rSCAN gives InAlGa2N2As2 (No. 156) (periodic 2/2 multilayer) (remark: doubtful: it includes the strain energy of another functional's geometry) a ΔH_f of -0.1 eV atom⁻¹.
HSE06@PBE predicts that a sheet of PbBr2 (two layers, parallel, Br over Pb) has an ionization potential of 7.5 eV.
PBE+D3(BJ) gives a two-dimensional (2D) nanosheet of VTe2 (2L, parallel, top-layer Te over bottom-layer V) a mean density of states in a window of roughly ±0.2 eV centred on E_F of 0.638 states/eV per atom, a spin polarisation near the Fermi level of -9.23 %, a maximum local spin moment of 0.721 Bohr magnetons and a bilayer binding energy of 0.585 J m-2.
PBEsol gives MnNi6Co (Amm2) a ΔH_f of 0.0 eV atom⁻¹.